{"formula": "FePtB2", "sg": "Amm2", "case": "fixed FeNiB2 cell", "xc": "DFT (r2SCAN)", "magnetization M [μB/atom]": 0.32}
{"formula": "Zr3GeO8", "sg": "Immm", "xc": "DFT-PBE", "density [g cm⁻³]": 5.352, "mean nearest-neighbour distance [Å]": 2.003, "length of lattice vector a [Å]": 6.387, "lattice constant b [Å]": 6.788, "cell parameter along the c axis [Å]": 6.789, "mean distance between the zirconium site and the 6 closest atoms [Å]": 2.111}